First-principles data

compound	symmetry	case	method	specific surface energy [J/m2]
hexagonal TiMoSi	P-62m, No. 189	(10-10) facet, 17.8 Å film	r2SCAN	2.47
Y2ScIn3Se6	C2/m	(010) surface, 12.0 Å film	r2SCAN	0.64